Simulation summary

Te3V in P21/m, freestanding sheet, 2 layers
functional: rev-vdW-DF2
mean distance to the nearest neighbour: 2.741 Å
height between the outermost atoms: 16.19 Å
mean spacing of the layers: 9.553 Å

AgHfMgZr(110) in P4mm, 4.5 Å film
functional: r2SCAN
mean distance to the nearest neighbour: 2.834 Å
distance between the film's outermost nuclei: 2.201 Å
shortest distance between two atoms: 2.781 Å